Simulation summary

When Mg2CdZnO4 in P3m1 is calculated with WC, the calculated smallest direct gap is 0.882 eV.

When Ga2Al3As5 in R3m (-3% biaxial strain in the (10-10) plane) is calculated with DFT (PBE), the calculated smallest direct gap is 0.921 eV.

We ran HSE06@PBE on ordered Ga0.75Al0.25As in Cm (-1.5% biaxial strain in the (010) plane) and found that its calculated smallest direct gap is 1.411 eV. When Ga0.75Al0.25As (alloy, F-43m) is measured, the band gap is 1.81 eV (film, 300 K, direct, reflectivity).

When S5Se5Sn3Ti2 in P3m1 is calculated with DFT (LDA) (remark: doubtful: the gap is so narrow that the bands may be crossed or inverted), the calculated smallest direct gap is 0.137 eV.